According to r2SCAN, Ge2Si [I-4m2] has an a-axis lattice constant of 3.948 Å and a c of 16.76 Å.

According to r2SCAN, Ni at the Co position in CaCo2As2 [I4/mmm] (1/10 substitution) has an a-axis lattice constant of 4.007 Å, a c of 10.13 Å, an average nearest-neighbor distance at the 4-coordinate dopant site of 2.354 Å and a relative variation of the volume per atom of 0.141 %.

According to r2SCAN, a nanosheet of Nb2CS2 has an a-axis lattice constant of 3.289 Å, a length of lattice vector b of 5.692 Å, a mean nearest-neighbour distance of 2.339 Å, a vertical distance between the top and bottom atoms of 5.614 Å and an average nearest-neighbor distance around Nb (CN = 6) of 2.367 Å.

According to PBE, W at the Nb position in NbAsP [C2/m] (dopant: W, 8.33%) has an a-axis lattice constant of 9.115 Å, a length of lattice vector b of 3.333 Å, a c of 7.728 Å, an average nearest-neighbor distance at the 9-coordinate dopant site of 2.657 Å and a relative variation of the volume per atom of -0.544 %.

At the PBE level, Zr at the Hf position in Ti2HfCN2 [P3m1] (1/4 substitution) shows an a-axis lattice constant of 3.115 Å, a c of 7.571 Å, an average nearest-neighbor distance at the 6-coordinate dopant site of 2.269 Å and a relative variation of the volume per atom of 0.327 %.

At the PBE+D3(BJ) level, Sn2GeSe6 [C2/m] shows an a-axis lattice constant of 13.66 Å, a length of lattice vector b of 3.767 Å and a c of 8.877 Å.

According to PBE, S at the P position (site 2 of 2) in ordered GaP0.5As0.5 [Cm] (dopant: S, 12.5%) has an a-axis lattice constant of 13.25 Å, a length of lattice vector b of 3.992 Å, a c of 6.923 Å, an average nearest-neighbor distance at the 4-coordinate dopant site of 2.495 Å and a relative variation of the volume per atom of 1.344 %.

According to PBEsol, TiNbGe2 [Amm2] has an a-axis lattice constant of 8.406 Å, a length of lattice vector b of 3.061 Å and a c of 5.033 Å.

According to PBE, Ga2Al2N3P [P3m1] has an a-axis lattice constant of 3.319 Å, a c of 11.04 Å, a density ρ of 4.198 g/cm³, a mean nearest-neighbour distance of 1.999 Å and a minimum interatomic distance of 1.915 Å.

According to PBE, TaNbAsP [Imm2] has an a-axis lattice constant of 3.375 Å, a length of lattice vector b of 3.432 Å, a c of 11.58 Å, a density ρ of 9.399 g/cm³, a mean nearest-neighbour distance of 2.562 Å and a minimum interatomic distance of 2.534 Å.

At the PBEsol level, B at the C position (site 2 of 2) in Zr4C3N [R-3m] (1/12 substitution) shows an a-axis lattice constant of 3.292 Å, a c of 32.21 Å, an average nearest-neighbor distance at the 6-coordinate dopant site of 2.356 Å and a relative variation of the volume per atom of 0.641 %.

At the PBEsol level, AlAsO4 [I-4] shows an a-axis lattice constant of 5.122 Å and a c of 7.566 Å.

At the PBEsol level, chalcopyrite-type ZnGeP2 shows an a-axis lattice constant of 5.432 Å and a c of 10.69 Å. In the lab, it shows a = 5.46, c = 10.76 Å (chalcopyrite).

At the PBE level, TaSi3C2Ge2 [Pm] shows an a-axis lattice constant of 5.128 Å, a length of lattice vector b of 2.994 Å, a c of 7.624 Å and a lattice angle β of the conventional cell of 90.52 °.

According to PBE, In at the Sn position (site 3 of 3) in ordered Ge0.625Sn0.375 [P3m1] (dopant: In, 8.33%) has an a-axis lattice constant of 4.303 Å, a c of 14.15 Å, an average nearest-neighbor distance at the 4-coordinate dopant site of 2.682 Å and a relative variation of the volume per atom of -0.032 %.

According to r2SCAN, rock-salt SrSe [Fm-3m] has an a-axis lattice constant of 6.278 Å. In the lab, it shows a = 6.232 Å (NaCl type).